A vacancy of Ga in zinc-blende GaAs (space group F-43m) (charge 0, spin 3/2, about C3v symmetry, nucleus: Ga with 4 As at 2.45 to 2.47 Å, 2.46 Å from the atom with the most spin, mean of 3 alike) was studied in PBEsol on HSE06 geometries (remark: not a gapped ground state in this method; the isotropic part lacks core polarization), where its isotropic ⁶⁹Ga hyperfine coupling a equals -5.75 MHz and its axial ⁶⁹Ga hyperfine coupling b (A∥ = a + 2b) equals 1.96 MHz. Within PBE0-D3(BJ), the gas-phase reaction MoHCp(CO)3 → MoHCp(CO)2 + CO (remark: the same calculation in ωB97M-V missed its lab check; a ground state's spin is unsure) is found to have a reaction enthalpy at 298 K of 231.5 kJ/mol and a reaction entropy at 298 K and 1 bar of 153 J/(mol K). Within HSE06 on r²SCAN geometries, an O atom (bonded to 2 In and 1 Ga; 3.85 Å from the defect) at interstitial H (charge -1; as a hydroxyl; nearest metals Ga at 2.2 Å, Zn at 2.4 Å, Ga at 2.4 Å, In at 2.9 Å and Ga at 3.0 Å) in amorphous form of InGaZnO4 (remark: such values missed their lab check; a learned potential made the glass; metals trap two of the electrons, and in HSE06 such forms are almost never as stable as charge +1; includes a lasting rearrangement of the glass) is found to have a quadrupole coupling C_Q of ¹⁷O of 5.67 MHz. the gas-phase dissociation GaHEt2 → GaHEt + C2H5 was studied in PBE0-D3(BJ)//ωB97X-D3(BJ) (remark: not checked against measurements), where its bond dissociation energy at 0 K equals 2.86 eV. Within r²SCAN+rVV10 on rescaled rev-vdW-DF2 geometries, Si-terminated IrSi(011) with one Si atom in the surface plane replaced by I (cell edges b₀ < a₀ < c₀) (remark: the same calculation in rev-vdW-DF2 missed its lab check on pure metals; reference state: a whole plane shifted sideways, so it may depend on the slab's size) is found to have a segregation energy (from the like site 4.5 Å deep, negative if this site is favored) of -3.53 eV. a freestanding anatase-phase (I41/amd) TiO2 nanosheet with (001) faces and 6 cation layers (cell: 2×2, cell area: 57 Å², H2O uptake: 8 per face per cell) was studied in r²SCAN+rVV10 (remark: not checked against measurements), where its effective coordination number in cation layer 1 (counted from the surface, mean of both faces) equals 5.6, its effective coordination number in cation layer 2 (counted from the surface, mean of both faces) equals 5.9 and its effective coordination number in cation layer 3 (counted from the surface, mean of both faces) equals 6.0. The (132) surface of NiSi2 (fluorite structure, unreconstructed, terrace ending in a whole Si-Ni-Si layer, vicinal to (111), second lowest-energy edge termination in PBEsol at midway chemical potentials, whose least coordinated atom is Si with 5 neighbours, with 1 more Si atom per period than the crystal and its terraces would have) was studied in LDA on rescaled PBEsol geometries (remark: not checked against measurements), where its surface energy (chemical potentials midway between the pure elements' limits) equals 1.57 J/m2. the metathesis reaction Pt(CH2CHCH2)2 + SiH2Cl2 → Pt(CH2CHCH2)Cl + SiH2ClCH2CHCH2 in the gas phase was studied in transition-state theory with Eckart tunneling on ωB97M-V//ωB97X-D3(BJ) (remark: not checked against measurements), where its log10 of the rate constant in cm³ molecule⁻¹ s⁻¹ (100 °C, high-pressure limit) equals -26.7, its log10 of the rate constant in cm³ molecule⁻¹ s⁻¹ (200 °C, high-pressure limit) equals -24.3, its log10 of the rate constant in cm³ molecule⁻¹ s⁻¹ (300 °C, high-pressure limit) equals -22.7 and its log10 of the rate constant in cm³ molecule⁻¹ s⁻¹ (400 °C, high-pressure limit) equals -21.5. A C atom (in C11H24N3Zr; bonded to 3 H and N; C-N 1.44 Å; one of 2 alike) of reacted ZrCp(NMe2)3 (turned into C11H24N3Zr (with H from the slab, on O)) on SiO2 (amorphous, 4.1 surface OH per nm²) (surface concentration Γ = 0.69 nm⁻²) was studied in PBEsol ΔSCF on r²SCAN+rVV10 geometries (remark: not checked against measurements; one small patch, and a learned potential made the glass; the surface is metastable, as it has a lower form; other products may be lower), where its core-level C 1s binding-energy shift (relative to C bonded to 3 H and N in gaseous ZrCp(NMe2)3) equals -0.59 eV. Within ωB97X-D3(BJ), the prereaction complex for the ligand exchange ScBr3(g) + Si2H6(g) → ScHBr2(g) + SiH3SiH2Br(g) (spin multiplicity 1) is found to have an entropy at 298 K and 1 bar relative to the separated reactants of -149.3 J/(mol K), a Sc-Si distance (additional bond between the two reactants) of 2.89 Å, a Sc-Si Mayer bond order (additional bond between the two reactants) of 0.29, a Sc-H distance (additional bond between the two reactants) of 2.27 Å, a Sc-H Mayer bond order (additional bond between the two reactants) of 0.16 and a total Hirshfeld charge on the first reactant's atoms of -0.21 e. An In atom (neighbours O at 2.08, 2.09, 2.10, 2.31, 2.44 and 2.61 Å; nearest metal Ga at 3.11 Å; 6.82 Å from the defect) at an O vacancy holding one H (charge 0; as H on metal; the missing O was bonded to 3 Ga; nearest metals Ga at 1.6 Å, Ga at 1.9 Å, Ga at 2.3 Å, Ga at 3.4 Å and Ga at 3.6 Å) in amorphous In-Ga-O with In:Ga = 1:5 was studied in HSE06 on r²SCAN geometries (remark: a learned potential made the glass; this form is never the stable one in HSE06), where its net s spin on the atom (in its PAW sphere) equals 0.002 electrons, its net p spin on the atom (in its PAW sphere) equals 0.001 electrons and its net d spin on the atom (in its PAW sphere) equals 0.000 electrons. Within binary-encounter-Bethe (BEB) theory on Hartree-Fock orbitals with an ωB97M-V threshold, gaseous GaH(NEtMe) (name: (ethylmethylamido)hydridogallium) (remark: not checked against measurements) is found to have a total electron-impact ionization cross section at 8 eV of 0.0682 Å², a total electron-impact ionization cross section at 10 eV of 0.491 Å², a total electron-impact ionization cross section at 12 eV of 1.08 Å², a total electron-impact ionization cross section at 15 eV of 2.33 Å², a total electron-impact ionization cross section at 20 eV of 5.26 Å² and a total electron-impact ionization cross section at 30 eV of 9.52 Å².